Calculated properties

crystal	symmetry	case	method	remark	result
rhombohedral molybdenum disulphide	-	two-dimensional crystal, 5 layers	LDA	-	direction-averaged hole mass mh (harmonic mean) 0.648 m₀
Ba3HfTi2O9	P-3m1	-	WC	doubtful	direction-averaged hole mass mh (harmonic mean) 1.126 m₀
gallium(II) sulfide	P-6m2	-	GLLB-SC	-	direction-averaged hole mass mh (harmonic mean) 0.530 m₀
CsRbScInF6	F-43m	-	LDA	-	direction-averaged hole mass mh (harmonic mean) 1.211 m₀
Hf4ZrSe10	C2/m	sheet, 2 layers	PBE+D3(BJ)	-	direction-averaged hole mass mh (harmonic mean) 0.178 m₀
Cs3Rb3Au2Ge8 (cesium rubidium gold germanide)	Pmm2	-	LDA	doubtful	direction-averaged hole mass mh (harmonic mean) 0.400 m₀
indium monotelluride	R3m	two-dimensional crystal, 1 layer	r²SCAN+D3(BJ)	-	direction-averaged hole mass mh (harmonic mean) 2.946 m₀
Sr2H2BrCl	P4mm	-	PBEsol+D3	-	direction-averaged hole mass mh (harmonic mean) 0.776 m₀; mixing energy relative to SrHBr and SrHCl in the P4/nmm structure 6.111 meV/atom
GeBi2Te4	R3m	-	LDA	-	direction-averaged hole mass mh (harmonic mean) 0.227 m₀
magnesium indium selenide	R-3m	-	PBEsol+D3	doubtful: the gap is so narrow that the bands may be inverted	direction-averaged hole mass mh (harmonic mean) 1.395 m₀
Rb3AgCr2O8	P-3m1	-	PBE	doubtful	direction-averaged hole mass mh (harmonic mean) 6.329 m₀
Rb2CaCdCl6 (rubidium calcium cadmium chloride)	P4/mmm	-	LDA	-	direction-averaged hole mass mh (harmonic mean) 1.614 m₀; mixing energy relative to RbCaCl3 and RbCdCl3 in the Pm-3m structure 0.899 meV/atom
YTaCl8 (yttrium tantalum chloride)	P2	-	PBE+D3(BJ)	doubtful	direction-averaged hole mass mh (harmonic mean) 2.552 m₀
K4BrCl3	Im-3m	-	r²SCAN+D4	-	direction-averaged hole mass mh (harmonic mean) 1.199 m₀; mixing energy relative to KCl and KBr in the Pm-3m structure 8.272 meV/atom
Sn2GeSiO8	C2	-	PBE	doubtful	direction-averaged hole mass mh (harmonic mean) 4.629 m₀
MgCd3O4 (magnesium cadmium oxide)	Amm2	-	PBEsol	doubtful: the gap is so narrow that the bands may be inverted	direction-averaged hole mass mh (harmonic mean) 0.239 m₀
CsPbBr2Cl	P4/mmm	-	PBEsol	-	direction-averaged hole mass mh (harmonic mean) 0.148 m₀; G_VRH 9.13 GPa; E_Hill 24.14 GPa; highest Gamma-point phonon wavenumber of the calculated cell 125.0 1/cm; Poisson's ratio (Hill) 0.322; polycrystalline longitudinal elastic wave velocity vl 2.762 km/s
MgSn3O4	Pmm2	-	r²SCAN+rVV10	-	direction-averaged hole mass mh (harmonic mean) 0.611 m₀
InGaSeTe	P3m1	-	PBE+D3	doubtful: the gap is so narrow that the bands may be inverted	direction-averaged hole mass mh (harmonic mean) 0.089 m₀
3R-molybdenum diselenide	-	two-dimensional crystal, 4 layers	TPSS	-	direction-averaged hole mass mh (harmonic mean) 0.871 m₀
SnSSe	P2_1/m	two-dimensional crystal, 2 layers	LDA	-	direction-averaged hole mass mh (harmonic mean) 0.411 m₀
Ca4Te3Se	Pm-3m	-	LDA	-	direction-averaged hole mass mh (harmonic mean) 0.291 m₀; G_VRH 30.93 GPa; E_Hill 76.08 GPa; highest Gamma-point phonon wavenumber of the calculated cell 203.0 1/cm; mixing energy relative to CaTe and CaSe in the Fm-3m structure 33.82 meV/atom; Poisson's ratio (Hill) 0.230
BaPbAlTaO6	F-43m	-	revPBE	doubtful	direction-averaged hole mass mh (harmonic mean) 1.801 m₀
B3C6PN2	P1	-	PBEsol	-	direction-averaged hole mass mh (harmonic mean) 0.373 m₀; G_VRH 347.1 GPa; E_Hill 774.0 GPa; highest Gamma-point phonon wavenumber of the calculated cell 1161 1/cm; mixing energy relative to BC2N and BC2P in the Pmm2 structure 110.9 meV/atom